DFT results

Crystal  Space group  Functional  Remark  Result
Sc3MgRu2  P4/mmm  DFT-r2SCAN  -  bulk modulus B_0 86 GPa
SrMg11Zn12Se24  Pm  HSEsol  -  theoretical band gap 2.83 eV
Fe3Co5  Cmmm  DFT-r2SCAN  -  calculated density 8.51 g/cm3; decomposition energy ΔE_d (compound minus competing phases) 15 meV atom⁻¹; cohesive energy of the solid 4.84 eV atom⁻¹; DOS at the Fermi level 0.67 per eV per atom
MgIn2N2  R-3m  r2SCAN+rVV10  -  formation energy -0.40 eV atom⁻¹
(013)-oriented HfMoAl surface  Imma  DFT-r2SCAN  -  surface energy 2.33 J m-2
Ta3Co5  R-3m  DFT-r2SCAN  -  bulk modulus B_0 223 GPa
Sr4BiV6WO22  P1  DFT-r2SCAN  the magnetic order is undecided  net magnetic moment μ 0.09 Bohr magnetons per atom
Na3GaS3  P21/c  DD-r2SCANH with spin-orbit coupling  -  DD-r2SCANH minimum direct gap minus fundamental gap 0.04 eV